formula, space group, system, method, remark, result
alpha-quartz SiO₂, P3₂21, "Cuᵢ-S(O) pair, charge 0, spin 1/2, about C1 symmetry, nucleus: O with 2 Si at 1.61 to 1.63 Å, 3.4 Å from the atom with the most spin", PBEsol on HSE06 geometries, this charge is never the stable one, isotropic ¹⁷O hyperfine coupling a -10.0 MHz; axial ¹⁷O hyperfine coupling b (A∥ = a + 2b) -2.33 MHz; quadrupole coupling eQVzz/h of ¹⁷O -5.03 MHz; net spin on the atom (in its Voronoi cell) 0.016 electrons
rutile TiO₂, P4₂/mnm, "Re(Ti) center, overall spin moment 2 μB when the defect charge is +1, 3 μB when it is 0, metastable arrangement when it is +1", HISS, "the carrier changes its orbital on the way; depends on the cell's size; the host also self-traps holes; from an extrapolated curve; such barriers missed their lab check, and real ones can be far lower", classical capture barrier from the configuration-coordinate curves (hole capture at charge 0) 0.73 eV
gaseous TiF4(NH3), -, name: amminetetrafluorotitanium, binary-encounter-Bethe (BEB) theory on G0W0 levels//ωB97X-D3(BJ), not checked against measurements, "electron-impact ionization rate coefficient (Maxwellian electrons, kT = 2 eV) 4.1e-17 m³/s; electron-impact ionization rate coefficient (Maxwellian electrons, kT = 3 eV) 6.4e-16 m³/s; electron-impact ionization rate coefficient (Maxwellian electrons, kT = 5 eV) 6.8e-15 m³/s; electron-impact ionization rate coefficient (Maxwellian electrons, kT = 10 eV) 5e-14 m³/s"
diamond-cubic Ge, Fd-3m, "Hg on Ge's site, at the measured lattice, charge 0, spin 1, about C3v symmetry, nucleus: Ge with 3 Ge at 2.42 to 2.44 Å and 1 Hg at 2.57 Å, 2.57 Å from the atom with the most spin, mean of 3 alike", PBEsol on HSE06 geometries, the ground state is unsure; probably depends on the cell's size; sensitive to the k-mesh, net spin on the atom (in its Voronoi cell) 0.122 electrons